Formula	Space group	Method	net spin moment [Bohr magnetons per atom]
orthorhombic LuGe	#63	r2SCAN meta-GGA	0.00